Calculated properties

| compound | space group | case | functional | remark | result |
|---|---|---|---|---|---|
| CrTi₄Zr₂N₇ | I4/mmm, No. 139 | - | r²SCAN | not the ground state | density of states within about 0.4 eV of the Fermi level 0.404 states/eV per atom; spin polarisation near the Fermi level -0.34 %; largest spin moment on one atom 2.564 μB |
| Ga₅MoHf₂ | I4/mmm, No. 139 | neutral vacancy on the Ga sublattice (V_Ga) (next to 8 Ga and 4 Hf), 32-atom cell | GGA-PBEsol | - | density of states within about 0.4 eV of the Fermi level 0.488 states/eV per atom |
| Ti₂ZrN₃ | P-3m1, No. 164 | neutral vacancy on the Ti sublattice (V_Ti) (site 3 of 3), 48-atom cell | r²SCAN+rVV10 | - | density of states within about 0.4 eV of the Fermi level 0.347 states/eV per atom |
| RhLaSr₂ | Cm, No. 8 | neutral vacancy on the Rh sublattice (V_Rh), 36-atom cell | r²SCAN+SOC | - | density of states within about 0.4 eV of the Fermi level 0.851 states/eV per atom |
| Ge2Si3C2 | Cm | neutral C vacancy (site 2 of 4), 42-atom cell | AM05 | - | density of states within about 0.4 eV of the Fermi level 0.165 states/eV per atom |
| ZrSnSe4 | - | sheet | r²SCAN | - | density of states within about 0.4 eV of the Fermi level 0.196 states/eV per atom |
| NiPt₆W | P4/mmm, No. 123 | neutral interstitial B atom (Bᵢ), 32-atom cell | r²SCAN | - | density of states within about 0.4 eV of the Fermi level 0.761 states/eV per atom; spin polarisation near the Fermi level -22.27 %; net spin moment of the cell 3.671 μB; largest spin moment on one atom 1.004 μB |
| Pd₄ScBa₂Sb₃ | P-4m2, No. 115 | Bi on the Sb site (Bi_Sb) (5-fold site), 16.7% Bi | HSE | - | density of states within about 0.4 eV of the Fermi level 0.425 states/eV per atom |